Calculated properties

| Crystal | System | Theory | Remark | Result | experiment |
|---|---|---|---|---|---|
| InGaAs2 (112) [P-4m2] [zincblende (110)] covered by AlGaAs2 (100) [P-4m2] [zincblende (110)], fit 3 | - | r2SCAN+rVV10 | not checked against measurements | valence band lineup (AlGaAs2 measured from InGaAs2) -0.39 eV; conduction band lineup (AlGaAs2 measured from InGaAs2) 0.75 eV | - |
| Os (0001)/YF3 (001) | - | r2SCAN+rVV10 with HSE06 band edges | - | barrier height Φ_Bn 4.61 eV | - |
| Cl as an interstitial at the interface of SiO2 on Si0.75Ge0.25(001) | 1.66×10¹⁴ per cm² | HSE06 | another sort of site lies lower; a nearly equal site gives another shift; this method puts another site lower; energies inside the insulator are largely the cost of charging the slab; a lone dopant may differ; an idealized interface; this method failed its lab check | energy of an interstitial in Si0.75Ge0.25 away from the interface, relative to the main interface site 1.92 eV; ΔE (interface interstitial minus main interface site) -0.11 eV; interface O-site substitution energy relative to the main interface site -0.40 eV | - |
| Ag (100) [Fm-3m] on a SnO2 (110) [P42/mnm] substrate | - | r2SCAN+rVV10 with HSE06 band edges | this method failed a lab check: a barrier's change between two metals on one substrate | barrier height Φ_Bn -0.23 eV; barrier height Φ_Bp 3.08 eV | Ag on SnO2: Schottky barrier for electrons = 0.65 eV (298 K, photoresponse) |